DFT results

| Crystal | Space group | Method | Density of states within about 0.4 eV of the Fermi level [states/eV per atom] |
|---|---|---|---|
| hexagonal HfMoN2 | P-6m2, hexagonal | WC | 0.285 |